Simulation summary

Hf<sub>2</sub>NbFe<sub>8</sub>Al [R3m, no. 160] by r2SCAN → modulus of rigidity (G) 91 GPa, Young's modulus (Y) 228 GPa
MgHgSn2As4 [I-4] by r2SCAN+rVV10 → modulus of rigidity (G) 25 GPa, Young's modulus (Y) 64 GPa
MoRu [Cmmm, no. 65] by r2SCAN → modulus of rigidity (G) 113 GPa, Young's modulus (Y) 301 GPa
CoPt<sub>3</sub>O<sub>6</sub> [Cmmm, no. 65] by r2SCAN+U → modulus of rigidity (G) 81 GPa, Young's modulus (Y) 217 GPa